Calculated properties

| formula | symmetry | case | method | remark | lattice thermal conductivity at 300 K with defect scattering from the mass difference only [W m⁻¹ K⁻¹] | κ_L (300 K, defect IFC perturbation only) [W m⁻¹ K⁻¹] |
|---|---|---|---|---|---|---|
| 4H-SiC | P63mc | Ti on Si's site, 4H polytype, quasi-cubic (k) Si site, neutral, 1e20 defects/cm³, averaged over directions | r2SCAN + T-matrix and Boltzmann transport | this method missed its lab check | 323 | 289 |